Simulation summary

| Crystal | Case | Theory | Remark | Result |
|---|---|---|---|---|
| methylated amorphous SiO2 (a model of SiOCH), with 2.8 Si-CH3 and 1.4 OH per nm², carrying the product of O-H* + Ru(PhEt)(Et-chd) → O-Ru(PhEt)(Et-chd·H)* | reaction Ru(PhEt)(Et-chd·H)* + H2 → RuH(PhEt)(Et-chd·H)* + H* (with that H on an atom that held the fragment), 1.45 nm² periodic slab model | r2SCAN+rVV10 | one patch of a glass that a learned potential made; the slab may have a lower form | Bader charge of the reacting O atom at the transition state -1.57 e; Bader charge of the reacting Ru atom at the transition state 0.88 e |
| a-Al2O3 with an OH site density of 7.2 sites/nm² | reaction PCl3 → PCl2* + Cl*, 1.11 nm² periodic slab model | r2SCAN+rVV10 | one patch of a glass that a learned potential made; the slab has a lower form | Bader charge of the reacting O atom at the transition state -1.41 e; Bader charge of the reacting Al atom at the transition state 2.59 e; Bader charge of the reacting P atom at the transition state 1.46 e; Bader charge of the reacting Cl atom at the transition state -0.61 e |
| bare monoclinic HfO2(-111) | etch step *Hf + *OH + HCl(g) → *Hf-Cl + H2O(g) (HCl turning OH into H2O; once the site has reacted with 1 HCl), 1.31 nm² cell | r2SCAN+rVV10 | - | Bader charge of the reacting O atom at the transition state -1.29 e; Bader charge of the reacting Cl atom at the transition state -0.44 e; Bader charge of the reacting H atom at the transition state 0.43 e |